DFT results

Compound & Case & Functional & Remark & Result \\
\hline
amorphous SiO2 with 4.1 OH per nm² & band of the scissor of CH2 bonded to C and N (2 modes per cell) at the reacting site after the step O-H* + SiMe3(NC4H8) → O-SiMe2(NC4H8)* + CH4, 1.5 nm² cell & rev-vdW-DF2 & such values missed their lab check in r2SCAN+rVV10; one small patch, and a learned potential made the glass; the product may have lower forms & intensity-weighted mean harmonic frequency 1458 1/cm \\
cyclo[CH(SiI$_{3}$)CHCHCHCH]* -> (Cp)* + SiI$_{3}$* on Co/Si-terminated CoSi$_{2}$(110) & - & harmonic transition-state theory on RPBE//rev-vdW-DF2 & - & log10 of the forward rate constant in s⁻¹ at 200 °C 4.7; log10 of the forward rate constant in s⁻¹ at 300 °C 6.5; log10 of the forward rate constant in s⁻¹ at 400 °C 7.7; log10 of the backward rate constant in site⁻¹ s⁻¹ at 300 °C and unit coverages -1.9; log10 of the reactive sticking probability at 300 °C -15.2 \\
fluorinated anatase TiO$_{2}$(101), with 5.2 terminal F and 5.2 bridging F per nm² & C atom (bonded to 3 H and C; C-C 1.48 Å) of intact adsorbed acetylacetone (enol), at a coverage of 0.86/nm² & r²SCAN ΔSCF on r²SCAN+rVV10 geometries & not checked against measurements; a bond of the surface opens & C 1s binding energy shift relative to C bonded to 3 H and C in gas-phase Hacac (1.49 Å from its heavy neighbor) 0.93 eV; initial-state part of the C 1s shift (relative to C bonded to 3 H and C in gaseous Hacac, 1.49 Å from its heavy neighbour) 2.04 eV; final-state (screening) part of the C 1s shift (relative to C bonded to 3 H and C in gaseous Hacac, 1.49 Å from its heavy neighbour) -1.11 eV \\
Ti(0001) with 7.6 F per nm² on its terrace & etch step *TiF2 + *F → TiF3(g) (the Ti is an adatom, and takes F from the terrace), 1.19 nm² cell & rev-vdW-DF2//r²SCAN+rVV10 & not checked against measurements; its electronic state is in doubt; r2SCAN+rVV10's magnetism here may be an artefact; the open-shell product is less sure & reaction energy including product desorption 4.02 eV; desorption energy (E$_{des}$) of the gas-phase product 3.40 eV \\